Calculated properties

At the r²SCAN+D3(BJ) level, monoclinic Ca4Si2Se7S (Pm) (remark: doubtful: it includes the strain energy of another functional's geometry) shows a ΔH_mix relative to Ca2SiS4 (Ama2) and Ca2SiSe4 (Ama2) of -7.647 meV atom⁻¹.